Computed values

Compound; Symmetry; System; Theory; Remark; Substitutional energy [eV]
VW2Si6; I4/mmm; Nb substituting for V, 1 in 4; r2SCAN; -; 0.08
NbCrN; P4/nmm; Hf substituting for Nb, 1 in 8; HSE06; -; -0.94
monoclinic Ba3NF3; No. 11; arsenic dopant on a nitrogen site, sublattice concentration 1/4; optB88-vdW; doubtful: it includes the strain energy of another functional's geometry; 0.67
tetragonal BaSr4Ca4; No. 139; lanthanum dopant on a strontium site, sublattice concentration 1/12; PBEsol; -; 0.59
tetragonal Hf5Te4; No. 87; tungsten dopant on a hafnium site (13-fold site), sublattice concentration 1/15; r2SCAN; -; 2.09
rhombohedral Al6C3N2; No. 166; gallium dopant on an aluminum site (next to 3 C), sublattice concentration 1/24; r2SCAN; -; 1.29
Mg4HfSnO8; F-43m; Sb substituting for Sn, 1 in 4; HSE06; doubtful: it includes the strain energy of another functional's geometry; 1.82
orthorhombic In2Ga4AlSb7; No. 44; tin dopant on an antimony site (next to 1 Ga and 3 In), sublattice concentration 1/14; r2SCAN; -; 0.83